Formula & Case & Functional & Remark & Result \\
\hline
dissociation of adsorbed SiH₃SiH into adsorbed SiH₃ and SiH on Si-terminated hexagonal MoSi₂(10-11) & - & rev-vdW-DF2 & this method missed its lab check; the surface itself rearranges; an earlier saddle may be higher & activation barrier from the adsorbed reactant 0.54 eV \\
amorphous ternary oxide containing gallium and zinc in a mole ratio of 5 to 1 & O atom (bonded to 3 Ga; 2.73 Å from the defect) at interstitial H (charge -1; as H on metal; nearest metals Ga at 1.6 Å, Ga at 2.1 Å, Ga at 3.0 Å, Ga at 3.1 Å and Zn at 3.3 Å) & LAK on r²SCAN geometries & such values missed their lab check; a learned potential made the glass; usually not the lowest form at this charge; includes a lasting rearrangement of the glass & quadrupole coupling C_Q of ¹⁷O 5.92 MHz \\
gaseous InClI2 & name: chlorodiiodoindium & ωB97M-V//ωB97X-D3(BJ) & - & change in the cation's energy on relaxing from the neutral's geometry -0.56 eV; change in the anion's energy on relaxing from the neutral's geometry -1.27 eV \\
a-SiO₂ & reaction Si-O + CH3OH → Si-OCH3 + H-O of one molecule with one Si-O bond, at one 1.63 Å bond picked as typical, with the attacked Si bonded to 4 O, and the leaving O to 2 Si at an angle of 126° to the bond, with the molecule beside it, before it reacts & r²SCAN+rVV10 & a learned potential made the glass & Bader charge of the attacked Si 3.27 e; Bader charge of the leaving O -1.63 e; Bader charge of the molecule's O -1.17 e; Bader charge of the transferred H 0.61 e \\
a-Si₄O₅N₂ & reaction Si-N + H2O → Si-OH + H-N of one molecule with one Si-N bond, at one 1.73 Å bond picked as typical, with the attacked Si bonded to 2 O and 2 N, and the leaving N to 3 Si at angles of 131° and 131° to the bond, with the molecule beside it, before it reacts & r²SCAN+rVV10 & a learned potential made the glass & Bader charge of the attacked Si 3.19 e; Bader charge of the leaving N -2.29 e; Bader charge of the molecule's O -1.26 e; Bader charge of the transferred H 0.64 e \\
initially bare amorphous Al2O3, after adsorbing 2.7 HCl per nm² & reaction HCl(g) → HCl(surface, split or whole), 1.11 nm² cell & (RPA+rSE)@PBEsol//r²SCAN+rVV10 & not checked against measurements; a rebuilt layer, which a real surface needn't reach; one patch of a glass that a learned potential made & mean reaction energy (from zero up to this coverage) -1.86 eV \\
pre-reaction complex of the gas-phase oxidative addition RhCl(PF₃) + HI → RhHClI(PF₃) & triplet & ωB97X-D3(BJ) & - & entropy at 298 K and 1 bar relative to the separated reactants -121.1 J/(mol K); total Hirshfeld charge on the first reactant's atoms -0.19 e; net spin population on the first reactant's atoms 1.88 \\
the CsCl-type RuAl(110) / 7.9 S atoms per nm² / CsCl-type RuAl(110) junction & listed from the bottom up, close-packed rows parallel & RPBE & the same calculation in r2SCAN missed its lab check; an idealized interface; the parted faces rebuild & work of separation (at the weakest cut) 1.19 J/m² \\